Computed values

compound & symmetry & functional & volume [Å³/atom] \\
\hline
Te2Se & R3m & PET-OMAD-S+D3(BJ) (machine-learned potential) & 27.1 \\